DFT results

ordered Si₀.₅Ge₀.₅ (Fmmm, #69), (001) in-plane biaxial strain of -1.5%, no out-of-plane cell relaxation | DFT-r2SCAN | mean nearest-neighbour distance: 2.362 Å | minimum first-shell distance around Si: 2.324 Å | longest Si bond length in the first coordination shell: 2.406 Å